First-principles data

Q: What does DFT-PBEsol give for ScAlO3 in R3c?
A: The calculated smallest direct gap is 4.815 eV.

Task: estimate the optB88-vdW result for Si2CGe in Pmm2.
Answer: calculated band gap 0.0 eV